1. double perovskite NaLa₂TaO₆, +1% uniaxial strain along [100]: GGA-PBEsol static ε_r 28.9
2. KTlS5 (space group Cm), on the lattice of RbTlS5: r²SCAN static ε_r 8.9
3. RbLiBr2 (space group Immm), at 1.5 GPa: GGA-PBEsol static ε_r 6.5
4. BaI2 (space group P-62m): GGA-PBEsol static ε_r 12.6
5. Sn₂O₃ (space group P2₁/c): GGA-PBEsol static ε_r 20.6
6. RbNa₂H₃ (space group Immm), on the lattice of CsNa2H3: GGA-PBEsol static ε_r 11.8
7. Li2MgZnH6 (space group R3): N12 static ε_r 15.0
8. BaGe₂O₃ (space group Imma): GGA-PBEsol static ε_r 13.6
9. MgHfF₆ (space group R3̄): r²SCAN static ε_r 5.2
10. BaMgAsF (space group P4/nmm): r²SCAN static ε_r 13.5
11. Mg₂SeTe (space group P3m1): r²SCAN static ε_r 7.2
12. Na₂La₄Ta₂S₁₁O (space group P1), at 3 GPa: GGA-PBEsol static ε_r 26.9